Calculated properties

We ran DFT (r2SCAN) on interstitial H near the nitrided SiO2/4H-SiC(11-20) interface (0.2 Å into the 4H-SiC from interface 1, bonded to 1 N at charge +1, bonded to 1 Si at charge -1) (remark: one site in one model; a metastable level in HSE06; the same calculation in HSE06 missed its lab check) and found that its transition level above valence band of 4H-SiC (0/-1) is 0.84 eV.